formula & space group & system & functional & remark & local magnetic moment on the Mo atom in charge state 0, within its PAW sphere [Bohr magnetons] & local magnetic moment on the Mo atom in charge state -1, within its PAW sphere [Bohr magnetons] \\
\hline
ordered ZnSe0.25S0.75 & P-43m, no. 215 & molybdenum-on-zinc substitution (MoZn), ordered alloy & r²SCAN & the spin is unsure & 3.01 & 3.55 \\